Compound  System  Method  Remark  Result
vapor-phase oxidative addition (OA) step Ni(PF3)3 + CH3CH2I → Ni(C2H5)I(PF3)3  -  r²SCAN-D4//ωB97X-D3(BJ)  the same calculation in ωB97M-V missed its lab check on activation energies; backside and radical paths weren't searched  ΔH‡(298 K) relative to separated reactants on the singlet surface 23.1 kJ/mol
gas-phase protolysis TaH3Cp2 + CH3OH → TaH3(CH3O)Cp + CpH  -  r²SCAN-D4//ωB97X-D3(BJ)  the same calculation in ωB97M-V missed its lab check on activation energies  ΔH‡(298 K) relative to separated reactants on the singlet surface 111.0 kJ/mol
NbF3I2 + HI → NbF2I3 + HF (gas-phase protonolysis)  -  ωB97M-V//ωB97X-D3(BJ)  this method missed its lab check on activation energies  ΔH‡(298 K) relative to separated reactants on the singlet surface 43.0 kJ/mol
reaction of gaseous Pt(CH3)2(cod) with SiCl4 to give Pt(CH3)(cod)Cl and SiCl3CH3  cod: 1,5-cyclooctadiene  PW6B95-D3(BJ)//ωB97X-D3(BJ)  not checked against measurements; part of the path wasn't followed, so the barrier may be higher  ΔH‡(298 K) relative to separated reactants on the singlet surface 115.0 kJ/mol
gas-phase reaction of Ti(CH3)Cl3 with (CH3)2NNH2 to form Ti(CH3N(CH3)NH)(CH3)Cl2 by proton transfer and HCl elimination  -  PBE0-D3(BJ)//ωB97X-D3(BJ)  the same calculation in ωB97M-V missed its lab check on activation energies; the saddle lies below the separated products  ΔH‡(298 K) relative to separated reactants on the singlet surface 8.5 kJ/mol
insertion reaction TiBr4 + GeH2 → Ti(GeH2Br)Br3 in the gas phase  -  r²SCAN-D4//ωB97X-D3(BJ)  the same calculation in ωB97M-V missed its lab check on activation energies  ΔH‡(298 K) relative to separated reactants on the singlet surface -34.6 kJ/mol
ligand redistribution SiHCl2CH2CH3(g) + Zn(C2H5)2(g) → SiCl2(CH2CH3)2(g) + ZnH(C2H5)(g)  -  PBE0-D3(BJ)//ωB97X-D3(BJ)  not checked against measurements  ΔH‡(298 K) relative to separated reactants on the singlet surface 97.1 kJ/mol
vapor-phase conversion of RuF5 to Ru(N(CH3)2)F4 by ligand exchange with SiH3N(CH3)2 (byproduct SiH3F)  -  r²SCAN-D4//ωB97X-D3(BJ)  not checked against measurements  ΔH‡(298 K) from separated reactants on the quartet surface -169.5 kJ/mol
the gas-phase silylation NiCl2 + SiHCl3 → Ni(SiCl3)Cl + HCl  -  r²SCAN-D4//ωB97X-D3(BJ)  not checked against measurements; the saddle lies below the separated products  Δ‡H at 298 K (triplet PES, referenced to separated reactants) 78.1 kJ/mol
ligand redistribution Ti(CH3)Cl3(g) + Zn(C2H5)2(g) → Ti(C2H5)Cl3(g) + Zn(C2H5)(CH3)(g)  -  ωB97M-V//ωB97X-D3(BJ)  not checked against measurements; a lower saddle may exist  ΔH‡(298 K) relative to separated reactants on the singlet surface 20.6 kJ/mol
Ir(Me-amd)(CO)2(g) + NH2(g) → Ir(CH3NC(CH3)NCH2)(CO)2(g) + NH3(g)  Me-amd: N,N'-dimethylacetamidinate  r²SCAN-D4//ωB97X-D3(BJ)  the same calculation in ωB97M-V missed its lab check on activation energies  298 K activation enthalpy for the doublet channel measured from the separated-reactant asymptote -43.7 kJ/mol
Rh(hfac)(CO) + CH3CH2I → Rh(C2H5)(hfac)I(CO) (gas phase, oxidative addition)  hfac: hexafluoroacetylacetonate  PW6B95-D3(BJ)//ωB97X-D3(BJ)  the same calculation in ωB97M-V missed its lab check on activation energies; backside and radical paths weren't searched  ΔH‡(298 K) relative to separated reactants on the singlet surface -47.9 kJ/mol
vapor-phase oxidative addition (OA) step CoCl2 + SiH2Cl2 → Co(SiH2Cl)Cl3  -  PW6B95-D3(BJ)//ωB97X-D3(BJ)  the same calculation in ωB97M-V missed its lab check on activation energies  activation enthalpy at 298 K (from separated reactants, sextet path) 370.5 kJ/mol
ligand redistribution SiHBr3(g) + BH3(g) → SiH2Br2(g) + BH2Br(g)  -  ωB97M-V//ωB97X-D3(BJ)  not checked against measurements  ΔH‡(298 K) relative to separated reactants on the singlet surface 47.4 kJ/mol
GeH4 + CH3CH2OH → GeH3OCH2CH3 + H2 (gas-phase protonolysis)  -  PW6B95-D3(BJ)//ωB97X-D3(BJ)  the same calculation in ωB97M-V missed its lab check on activation energies  ΔH‡(298 K) relative to separated reactants on the singlet surface 174.4 kJ/mol
the gas-phase ligand exchange AlH(CH3CH(CH3)O)(CH3) + SiH4 → AlH2(CH3CH(CH3)O) + SiH3CH3  -  PW6B95-D3(BJ)//ωB97X-D3(BJ)  not checked against measurements  ΔH‡(298 K) relative to separated reactants on the singlet surface 96.6 kJ/mol